Formula; Symmetry; Functional; Mean distance from the Br site to its first shell of neighbours [Å]
monoclinic ordered HgIn₀.₅Al₀.₅Br₂; Cm, no. 8; PBEsol; 2.317
monoclinic HgPdTl₂Br₆; C2/m, no. 12; r2SCAN; 2.457